compound; symmetry; system; theory; remark; result
clean Si(001)-2×1; -; "band of the rock of SiH2 bonded to Si (mixed with the wag of SiH2 bonded to Si; one mode per cell) at the reacting site after the step Si2H6(g) → Si2H5* + H* (at the two atoms of one dimer (bare Si and bare Ge)), 2.4 nm² cell"; GGA-PBEsol; "not checked against measurements; the product may have lower forms"; IIR per cell (E ⊥ surface) 10 km/mol
SiCl4* dissociation to SiCl3* + Cl* on Ni-terminated δ-Ni2Si(100) (cell axes ordered b < a < c); -; -; harmonic transition-state theory on r2SCAN+rVV10//rev-vdW-DF2; "the same calculation in rev-vdW-DF2 missed its lab check on barriers; the saddle is mainly another motion than the bond's breaking"; "log10 of the forward rate coefficient in s⁻¹ at 200 °C 7.9; log10 of the forward rate coefficient in s⁻¹ at 300 °C 8.7; log10 of the forward rate coefficient in s⁻¹ at 400 °C 9.3; log10 of the backward rate constant in site⁻¹ s⁻¹ at 300 °C and unit coverages -1.9; log₁₀ of the surface reaction probability per collision from the gas phase at 300 °C 0.0"
CH3N(C)CH2 adsorbed on Ni(111); -; -; rev-vdW-DF2; -; "net Bader charge of the adsorbate -0.40 e; ΔΦ upon adsorption (1 adsorbate per 0.85 nm²) -1.09 eV; top harmonic vibrational frequency of the adsorbed species 3044 1/cm"
3C-CSi; #216; Ca-on-Si substitution, net charge -1, 1 unpaired e⁻, 1E20 defects/cc, temperature 300 K, relaxation-time approx., free-carrier scattering omitted; r2SCAN + T-matrix and Boltzmann transport; "this method missed its lab check on dopants that give free carriers; the defect's scattering is probably a little low; leaves out scattering by the defect's spin or reorientation; may not be converged in the phonon mesh"; "phonon frequency at 50% cumulative lattice thermal conductivity 2.1 THz; phonon mean free path Λ corresponding to a normalized cumulative thermal conductivity of 50% 2400 nm"